[r²SCAN+rVV10] V6WSe10S4 in R3 (remark: the magnetic order is undecided): largest atomic moment = 0.94 μB, magnetisation = 0.17 T, size of the spin polarisation at Fermi level = 39 %, lead of parallel spins over the best other order = -1 meV per magnetic atom
[r²SCAN+U] NiPtO3 in R3c: formation energy = -0.9 eV per atom
[DFT-r2SCAN] Mg3Co2 in P4_132, (310) surface plane: surface energy = 1.1 J/m²
[the study of a defect (r²SCAN, against HSE06's band edges, with one trapped carrier's self-interaction removed)] CsLaCdTe3 in Cmcm, substitutional sodium impurity at the cadmium site (Na(Cd)): defect's formation energy in mid-gap, under the growth that favours it = 0.14 eV, peak energy of the acceptor's emission = 1.37 eV, defect's classical barrier to capture = 0.69 eV
[r²SCAN+rVV10] TlBi2Te4 in R-3m: formation energy = -0.2 eV per atom
[DFT-r2SCAN] BiAlSn6O16 in P2: magnetic moment = 0.0 μB per atom
[r²SCAN+rVV10] Bi3InTe6 in R3m: volume = 34 Å³ per atom
[the study of doping limits (r²SCAN+rVV10, against HSE06's band edges)] MgAs2 in I4122: p-type doping limit above the valence-band top = 0.18 eV, n-type doping limit below the conduction-band bottom = -0.29 eV